Task: estimate the r²SCAN+rVV10 result for an Au1 Sb1 Y1(331) slab in F-43m, cubic.
Answer: E_surf 0.66 J/m²

Task: estimate the r²SCAN result for a Li1 Mg1 Pd1(010) slab in Pbam, orthorhombic (alternate slab termination).
Answer: E_surf 0.99 J/m²

Task: estimate the GGA-PBE result for a Cd1 Pt3(101) slab in Pmma, orthorhombic.
Answer: E_surf 1.34 J/m²

Task: estimate the GGA-PBE result for the (001) surface of tetragonal Mo2B in I4/mcm.
Answer: E_surf 2.89 J/m²

Q: What does r²SCAN+rVV10 give for a C4 Mo2 Ta3(10-17) slab in R-3m, rhombohedral?
A: The E_surf is 2.30 J/m².

Task: estimate the GGA-PBE result for a La1 Ru2 Si2(001) slab in I4/mmm, tetragonal (alternate slab termination).
Answer: E_surf 1.35 J/m²

Task: estimate the GGA-PBE result for the (110) surface of SrAc3 in Pm-3m.
Answer: E_surf 0.64 J/m²

Q: What does r²SCAN give for the (101) surface of BaTm2NiO5 in P4/mbm (no spin)?
A: The E_surf is 1.41 J/m².

Task: estimate the r²SCAN+rVV10 result for the (110) surface of BaIrP in P213.
Answer: E_surf 1.13 J/m²

Task: estimate the r²SCAN result for a Mg1 Mo1 O3(211) slab in P-1, triclinic.
Answer: E_surf 1.64 J/m²

Q: What does r²SCAN give for an O7 Sm2 Ti2(111) slab in Fd-3m, cubic (remark: may be polar)?
A: The E_surf is 1.37 J/m².

Q: What does r²SCAN+rVV10 give for the (101) surface of Li2CN2 in I4/mmm?
A: The E_surf is 0.44 J/m².

Task: estimate the r²SCAN+rVV10 result for the (100) surface of Ba3MgS3Cl2 in Pnma (another cut).
Answer: E_surf 0.53 J/m²

Q: What does r²SCAN+rVV10 give for a Ga2 Th1(112) slab in I41/amd, tetragonal?
A: The E_surf is 1.43 J/m².

Q: What does r²SCAN give for a Pt1 Si1 Sr1(100) slab in P213, cubic?
A: The E_surf is 1.26 J/m².

Q: What does r²SCAN+rVV10 give for an Ac1 Te2 Tl1(331) slab in Fm-3m, cubic?
A: The E_surf is 0.50 J/m².